Relaxed structures from a DFT study of interstitial Li at the P core of the 90° Shockley partial in InP (F-43m)

They can include metastable forms and reference structures, such as a clean host or a free molecule. Learned potentials proposed many of the starting structures, and made any amorphous part.

The defect in the dipole's cell (In288LiP288, charge -1), relaxed in r2SCAN:
577
Lattice="20.4103 -20.5032 0.021 22.9027 20.5032 -0.0398 0 0 16.707" pbc="T T T"
P 11.406 -10.685 0.016
P 18.668 -10.679 0.007
P 25.87 -10.646 0.004
In 21.084 -9.825 0.007
In 28.274 -9.806 0.001
P 21.127 -7.267 0.011
P 28.303 -7.256 0.014
In 8.947 -6.366 0.014
In 23.537 -6.401 0.011
In 30.703 -6.416 0.031
P 37.724 -3.953 0.007
P 30.782 -3.862 0.033
P 8.848 -3.811 0.014
P 16.472 -3.849 -0.001
P 23.666 -3.846 0.016
In 18.918 -2.993 0.007
In 26.07 -2.965 0.009
P 19.338 -0.458 0.002
P 26.43 -0.424 0.018
In 8.181 0.412 0.035
In 21.739 0.438 -0.007
P 36.868 2.938 -0.008
P 22.063 2.985 0.001
P 29.316 2.967 0.015
P 14.993 3.108 -0.011
In 17.37 3.897 0.003
In 24.484 3.859 0.001
P 31.863 6.324 0.024
P 17.437 6.44 0.008
P 24.592 6.417 0
In 34.283 7.229 -0.018
In 19.828 7.278 0
In 27.011 7.266 0.005
P 12.641 9.803 -0.015
P 19.84 9.829 0
P 27.047 9.829 -0.007
In 15.036 10.636 0.025
In 22.233 10.694 -0.012
In 29.466 10.686 0.001
P 29.437 13.249 -0.02
P 22.183 13.251 -0.025
In 17.401 14.009 -0.005
In 24.585 14.107 -0.027
In 19.66 17.486 -0.026
P 3.536 -0.436 0.061
In 31.807 3.727 0.087
P 15.006 13.184 0.066
In 14.531 0.596 0.203
In 33.191 -3.098 0.25
P 33.951 -0.626 0.883
In 12.043 0.601 1.469
P 36.013 -0.649 1.757
P 12.746 -3.721 1.932
In 12.667 -6.3 2.03
P 29.967 -0.471 2.026
P 11.414 3.045 2.019
In 6.748 3.902 2.034
In 9.059 7.289 2.036
In 23.244 17.506 2.049
P 17.626 -17.504 2.082
In 20.035 -16.642 2.091
P 19.91 -14.089 2.092
P 27.076 -14.055 2.071
In 15.018 -13.27 2.095
In 22.317 -13.236 2.094
P 15.028 -10.69 2.092
P 22.283 -10.68 2.093
P 29.444 -10.674 2.084
In 31.856 -9.894 2.093
In 10.207 -9.767 2.108
In 17.456 -9.828 2.097
In 24.683 -9.814 2.096
P 31.844 -7.36 2.099
P 17.508 -7.262 2.105
P 24.718 -7.261 2.097
P 10.226 -7.179 2.099
In 19.935 -6.409 2.102
In 27.12 -6.41 2.096
P 27.219 -3.855 2.092
P 5.223 -3.811 2.101
P 20.078 -3.85 2.113
In 36.526 -3.16 2.094
In 22.501 -2.973 2.103
In 29.616 -3.017 2.104
In 7.645 -2.91 2.14
In 15.271 -2.931 2.066
P 15.888 -0.443 2.125
P 22.853 -0.427 2.111
In 4.785 0.435 2.128
In 18.261 0.42 2.119
In 25.266 0.463 2.087
In 40.928 0.458 2.068
P 4.384 2.981 2.07
P 18.498 2.976 2.091
P 25.672 3.003 2.099
In 35.526 3.721 2.068
In 20.891 3.849 2.095
In 28.128 3.846 2.108
In 13.778 3.946 2.053
P 35.494 6.319 2.062
P 20.999 6.406 2.09
P 28.222 6.411 2.098
P 13.832 6.48 2.085
In 30.664 7.231 2.115
In 16.239 7.261 2.094
In 23.398 7.279 2.089
P 16.242 9.806 2.106
P 23.433 9.839 2.08
P 30.699 9.817 2.086
In 18.636 10.65 2.093
In 25.842 10.701 2.079
P 18.597 13.199 2.09
P 25.811 13.262 2.066
In 20.979 14.078 2.073
In 28.225 14.132 2.07
P 20.862 16.632 2.057
P 22.901 20.056 2.06
In 34.228 -6.544 2.206
P 33.012 2.877 2.218
P 7.238 -0.371 2.254
P 34.173 -4.008 2.377
In 32.3 0.408 2.579
P 12.306 -0.417 3.858
P 39.601 -0.436 4.044
In 37.124 0.431 3.95
In 11.638 -2.883 4.091
In 28.814 0.423 4.09
P 14.912 2.974 4.128
P 36.853 2.973 4.124
P 7.865 3.11 4.146
In 39.29 3.843 4.121
In 10.256 3.945 4.118
P 10.249 6.486 4.127
P 24.452 16.645 4.143
In 19.654 17.525 4.123
P 21.228 -17.515 4.18
In 23.626 -16.654 4.185
P 16.273 -14.101 4.175
P 23.503 -14.101 4.182
In 18.694 -13.244 4.179
In 25.898 -13.244 4.178
P 11.413 -10.677 4.19
P 18.673 -10.685 4.18
P 25.85 -10.693 4.182
In 28.248 -9.864 4.178
In 13.828 -9.768 4.171
In 21.088 -9.829 4.182
P 21.137 -7.271 4.184
P 28.245 -7.325 4.186
P 13.854 -7.184 4.154
In 30.659 -6.587 4.192
In 16.305 -6.367 4.19
In 23.543 -6.399 4.183
In 9.027 -6.234 4.19
P 30.629 -4.066 4.173
P 37.726 -3.917 4.188
P 16.418 -3.804 4.201
P 23.679 -3.844 4.185
P 9.062 -3.628 4.199
In 3.948 -2.988 4.184
In 18.885 -2.97 4.197
In 26.085 -2.979 4.179
P 3.563 -0.444 4.182
P 26.418 -0.431 4.172
In 1.168 0.441 4.164
In 14.701 0.401 4.201
In 21.732 0.441 4.226
P 22.065 2.99 4.188
P 29.336 2.952 4.203
In 17.304 3.825 4.171
In 24.479 3.871 4.184
P 17.403 6.383 4.18
P 24.601 6.432 4.179
P 31.868 6.353 4.226
In 19.799 7.241 4.179
In 34.297 7.239 4.155
In 12.647 7.292 4.176
In 27.019 7.296 4.179
P 12.637 9.83 4.181
P 19.83 9.795 4.176
P 27.072 9.863 4.168
In 15.05 10.606 4.204
In 22.223 10.672 4.172
In 29.495 10.74 4.163
P 15.035 13.142 4.243
P 22.182 13.229 4.161
P 29.505 13.32 4.152
In 17.402 14.033 4.179
In 24.581 14.091 4.157
P 19.314 -0.436 4.263
In 31.832 3.769 4.301
In 32.922 -3.13 4.447
In 8.355 0.593 4.385
P 32.238 -0.638 5.07
In 10.838 0.593 5.659
P 30.191 -0.621 5.986
P 36.167 -0.506 6.064
In 40.837 0.434 6.142
In 36.517 -3.055 6.247
P 11.421 3.043 6.183
In 13.812 3.862 6.232
P 13.825 6.418 6.249
P 35.554 6.41 6.241
In 9.06 7.284 6.229
P 25.803 13.244 6.246
In 20.977 14.092 6.242
In 28.217 14.108 6.238
P 20.849 16.65 6.215
In 23.233 17.524 6.223
P 22.867 20.075 6.192
P 17.601 -17.517 6.252
In 20.017 -16.658 6.265
P 19.899 -14.1 6.27
P 27.076 -14.06 6.281
In 15.069 -13.22 6.264
In 22.308 -13.246 6.272
P 15.05 -10.653 6.255
P 22.275 -10.688 6.273
P 29.445 -10.673 6.27
In 31.851 -9.871 6.296
In 10.211 -9.76 6.275
In 17.478 -9.812 6.268
In 24.674 -9.822 6.268
P 17.528 -7.253 6.263
P 24.707 -7.269 6.275
P 31.842 -7.332 6.306
P 10.226 -7.174 6.277
In 34.241 -6.543 6.342
In 19.954 -6.403 6.273
In 27.111 -6.438 6.277
In 12.667 -6.298 6.266
P 27.191 -3.885 6.279
P 5.205 -3.843 6.265
P 20.103 -3.848 6.27
P 12.733 -3.715 6.274
In 29.588 -3.115 6.251
In 22.528 -2.975 6.279
In 7.614 -2.919 6.268
In 15.238 -2.913 6.312
P 6.995 -0.431 6.323
P 22.933 -0.435 6.288
In 4.631 0.431 6.308
In 18.089 0.433 6.335
In 25.34 0.463 6.285
P 4.376 2.988 6.262
P 18.47 2.977 6.271
P 25.673 3.009 6.274
In 20.876 3.842 6.272
In 35.637 3.848 6.251
In 6.749 3.894 6.263
In 28.113 3.859 6.261
P 20.991 6.401 6.271
P 28.221 6.422 6.268
In 16.226 7.234 6.271
In 23.393 7.271 6.267
In 30.648 7.283 6.281
P 16.244 9.779 6.287
P 23.43 9.83 6.262
P 30.693 9.854 6.259
In 18.635 10.638 6.263
In 25.841 10.685 6.259
P 18.604 13.187 6.254
P 34.203 -4.003 6.425
P 15.632 -0.374 6.431
P 33.219 2.943 6.377
In 33.879 0.459 6.69
P 10.57 -0.433 8.035
In 37.38 0.403 8.107
P 13.892 -7.227 8.33
P 37.714 -3.943 8.316
In 11.266 -2.901 8.266
P 39.764 -0.454 8.266
P 26.631 -0.427 8.291
In 29.122 0.432 8.258
P 36.878 2.935 8.314
P 7.925 2.987 8.329
P 29.385 2.981 8.315
P 14.99 3.11 8.345
In 39.289 3.85 8.315
In 10.284 3.902 8.283
P 10.245 6.449 8.311
In 12.646 7.26 8.336
In 34.303 7.262 8.331
In 22.232 10.697 8.348
P 22.183 13.254 8.338
P 29.438 13.251 8.337
In 17.398 14.015 8.333
In 24.586 14.109 8.332
P 24.458 16.664 8.315
In 19.65 17.493 8.307
P 21.21 -17.519 8.359
In 23.606 -16.653 8.366
P 16.278 -14.091 8.356
P 23.504 -14.094 8.362
In 18.697 -13.236 8.361
In 25.888 -13.193 8.354
P 11.414 -10.659 8.368
P 18.674 -10.675 8.361
P 25.869 -10.645 8.358
In 13.841 -9.797 8.352
In 21.09 -9.819 8.363
In 28.273 -9.807 8.355
P 21.14 -7.259 8.366
P 28.302 -7.254 8.368
In 8.948 -6.364 8.37
In 16.333 -6.394 8.357
In 23.551 -6.393 8.369
In 30.705 -6.421 8.387
P 30.778 -3.857 8.374
P 8.849 -3.81 8.372
P 16.48 -3.841 8.355
P 23.701 -3.833 8.369
In 3.965 -2.974 8.36
In 18.927 -2.986 8.365
In 26.115 -2.958 8.374
P 19.349 -0.451 8.36
P 3.533 -0.437 8.424
In 1.106 0.429 8.361
In 8.183 0.412 8.395
In 21.754 0.44 8.357
P 22.066 2.989 8.361
In 31.854 3.817 8.393
In 17.366 3.902 8.362
In 24.486 3.865 8.365
P 17.433 6.444 8.366
P 24.593 6.421 8.36
P 31.873 6.39 8.358
In 19.824 7.283 8.359
In 27.017 7.26 8.366
P 12.638 9.802 8.354
P 19.839 9.832 8.359
P 27.05 9.824 8.352
In 15.044 10.605 8.373
In 29.466 10.69 8.355
P 15.02 13.144 8.403
In 33.199 -3.125 8.58
In 14.526 0.599 8.563
P 33.973 -0.65 9.05
In 12.041 0.602 9.827
P 36.011 -0.665 9.976
P 12.748 -3.719 10.287
P 17.61 -17.517 10.437
In 20.019 -16.651 10.449
P 19.905 -14.095 10.449
P 27.076 -14.051 10.427
In 15.028 -13.267 10.446
P 15.035 -10.686 10.446
P 22.286 -10.679 10.449
P 29.44 -10.667 10.442
In 12.669 -6.297 10.386
In 36.514 -3.173 10.412
In 15.273 -2.928 10.42
P 22.939 -0.426 10.434
P 30.051 -0.449 10.442
In 25.388 0.445 10.381
In 40.828 0.431 10.408
P 4.385 2.982 10.427
P 11.413 3.046 10.376
P 18.498 2.982 10.447
P 25.713 2.993 10.438
In 35.53 3.728 10.392
In 6.747 3.906 10.39
In 13.776 3.947 10.409
P 35.506 6.326 10.403
P 20.999 6.411 10.447
P 28.242 6.375 10.445
P 13.832 6.48 10.443
In 9.057 7.295 10.392
In 23.399 7.281 10.448
P 23.433 9.841 10.438
P 30.701 9.827 10.442
In 18.63 10.662 10.447
In 25.843 10.7 10.436
P 18.584 13.212 10.439
P 25.81 13.261 10.424
In 20.966 14.091 10.426
In 28.225 14.13 10.429
P 20.837 16.644 10.405
In 23.221 17.515 10.4
P 22.835 20.059 10.399
In 22.312 -13.237 10.45
In 31.845 -9.873 10.457
In 10.213 -9.764 10.466
In 17.462 -9.824 10.452
In 24.687 -9.808 10.453
P 17.517 -7.257 10.459
P 24.731 -7.253 10.454
P 31.832 -7.336 10.47
P 10.229 -7.177 10.456
In 34.239 -6.584 10.532
In 19.945 -6.403 10.456
In 27.133 -6.395 10.457
P 5.222 -3.813 10.46
P 20.1 -3.843 10.464
P 27.259 -3.838 10.459
In 22.528 -2.967 10.454
In 29.668 -2.998 10.48
In 7.643 -2.91 10.497
P 15.89 -0.441 10.478
In 4.781 0.436 10.488
In 18.262 0.425 10.472
P 33.02 2.94 10.502
In 28.182 3.796 10.455
In 20.892 3.854 10.451
In 30.665 7.247 10.46
In 16.238 7.264 10.455
P 16.24 9.808 10.47
P 7.235 -0.371 10.612
P 34.192 -4.073 10.672
In 32.436 0.435 10.751
P 12.307 -0.418 12.214
In 36.88 0.354 12.291
In 11.638 -2.883 12.446
P 39.498 -0.433 12.392
P 21.222 -17.516 12.533
In 23.621 -16.651 12.539
P 16.254 -14.135 12.529
P 23.507 -14.095 12.536
In 18.675 -13.263 12.534
In 25.902 -13.228 12.532
P 11.419 -10.681 12.545
P 18.668 -10.699 12.534
P 25.868 -10.673 12.537
In 13.832 -9.77 12.525
In 21.083 -9.835 12.537
In 28.265 -9.82 12.534
P 21.138 -7.276 12.538
P 28.286 -7.273 12.546
P 13.857 -7.186 12.507
In 16.307 -6.367 12.542
In 23.546 -6.401 12.54
In 9.027 -6.237 12.547
P 37.7 -3.903 12.536
P 23.692 -3.847 12.54
In 3.935 -2.986 12.536
In 18.891 -2.969 12.542
P 3.535 -0.443 12.529
P 26.433 -0.439 12.517
In 1.128 0.434 12.504
In 21.766 0.435 12.541
P 36.795 2.922 12.466
P 14.913 2.974 12.481
P 22.081 2.986 12.531
P 7.867 3.112 12.5
In 17.303 3.829 12.526
In 39.243 3.796 12.474
In 10.257 3.949 12.473
In 24.503 3.853 12.526
P 17.402 6.388 12.54
P 24.611 6.418 12.525
P 10.249 6.491 12.481
In 19.797 7.248 12.533
In 34.32 7.234 12.508
In 12.646 7.3 12.53
In 27.031 7.278 12.522
P 12.636 9.838 12.534
P 19.824 9.803 12.529
P 27.076 9.848 12.517
In 22.217 10.679 12.525
In 29.496 10.732 12.524
P 22.171 13.236 12.513
P 29.506 13.314 12.509
In 17.387 14.05 12.529
In 24.572 14.096 12.508
P 24.436 16.651 12.492
In 19.627 17.551 12.472
In 30.689 -6.452 12.56
P 30.732 -3.915 12.579
P 16.423 -3.804 12.551
P 9.062 -3.631 12.554
In 26.105 -2.984 12.553
P 19.339 -0.436 12.598
In 28.858 0.344 12.594
In 14.703 0.401 12.554
P 29.381 2.917 12.572
In 31.858 3.83 12.601
P 31.877 6.387 12.58
In 15.047 10.621 12.568
P 15.022 13.155 12.607
In 33.074 -2.98 12.714
In 8.357 0.595 12.739
P 33.578 -0.522 12.76
Li 31.721 0.916 13.711
In 10.839 0.595 14.012
In 40.785 0.413 14.47
P 11.423 3.044 14.535
P 22.837 20.076 14.541
P 17.579 -17.53 14.606
In 19.998 -16.669 14.615
P 19.893 -14.108 14.623
P 27.079 -14.054 14.633
In 15.047 -13.252 14.616
In 22.303 -13.249 14.624
P 15.038 -10.679 14.608
P 22.277 -10.689 14.627
P 29.45 -10.66 14.622
In 10.212 -9.771 14.632
In 17.465 -9.827 14.619
In 24.677 -9.816 14.621
In 31.851 -9.843 14.642
P 17.52 -7.266 14.615
P 24.717 -7.263 14.631
P 10.226 -7.183 14.631
In 19.945 -6.411 14.622
In 27.119 -6.41 14.635
In 12.666 -6.303 14.619
P 20.092 -3.856 14.618
P 27.23 -3.864 14.65
P 5.201 -3.843 14.612
P 12.735 -3.719 14.626
In 36.543 -3.062 14.644
In 22.517 -2.982 14.624
In 7.611 -2.918 14.618
P 36.418 -0.507 14.62
P 22.91 -0.442 14.627
In 4.624 0.431 14.648
In 25.314 0.454 14.622
P 4.377 2.989 14.611
P 18.476 2.973 14.618
P 25.687 2.999 14.621
In 20.883 3.836 14.614
In 28.137 3.849 14.624
In 35.597 3.776 14.6
In 6.75 3.899 14.614
In 13.814 3.863 14.584
P 13.828 6.419 14.598
P 20.995 6.397 14.617
P 28.222 6.414 14.62
P 35.531 6.353 14.603
In 16.224 7.246 14.629
In 9.062 7.296 14.58
In 23.398 7.265 14.611
P 23.43 9.826 14.608
P 30.695 9.837 14.618
In 18.631 10.648 14.616
In 25.84 10.682 14.604
P 18.591 13.197 14.607
P 25.801 13.242 14.592
In 20.966 14.1 14.595
In 28.213 14.107 14.59
P 20.828 16.658 14.564
In 23.215 17.527 14.573
P 31.848 -7.304 14.654
In 34.237 -6.483 14.703
In 29.614 -2.975 14.65
In 15.24 -2.914 14.661
P 30.078 -0.506 14.652
P 6.99 -0.43 14.669
In 18.102 0.429 14.672
In 30.65 7.262 14.662
P 16.239 9.793 14.65
P 34.199 -3.943 14.784
P 15.641 -0.377 14.779
P 33.154 2.845 14.752
In 34.067 0.341 15.123
P 10.569 -0.434 16.385
In 11.266 -2.902 16.616
In 28.858 0.428 16.618
In 10.285 3.904 16.634
P 21.209 -17.52 16.704
In 23.606 -16.655 16.714
P 16.272 -14.091 16.712
P 23.505 -14.095 16.712
In 18.694 -13.239 16.713
In 25.888 -13.194 16.705
In 13.832 -9.812 16.703
P 13.885 -7.24 16.682
In 16.326 -6.403 16.707
In 3.964 -2.974 16.707
P 39.85 -0.456 16.68
In 1.11 0.428 16.696
In 37.493 0.431 16.661
P 7.926 2.988 16.679
In 39.283 3.855 16.67
P 10.248 6.451 16.66
In 12.649 7.261 16.683
P 24.457 16.663 16.658
